Computed values

InNi2Sb (100) in #31, 5.7 Å film; DFT (PBE); mean NN distance 2.539 Å; slab thickness d between the centres of the outermost atoms 4.173 Å; shortest interatomic distance 2.477 Å
FeCoNi in I4mm, (100) surface, 3.7 Å film; DFT (PBEsol); electronic DOS in a window of about ±0.2 eV centered on the Fermi energy 1.201 states/eV per atom; spin polarization around the Fermi energy -73.86 %; largest atomic spin magnetic moment 2.844 Bohr magnetons
AlGaSb2 in #160; DFT (PBEsol); calculated smallest direct gap 0.277 eV
GaAlPAs in Pmm2; DFT (PBEsol); calculated largest energy gap near the Fermi level 1.272 eV; calculated ε(lowest unoccupied) − ε(highest occupied) 1.272 eV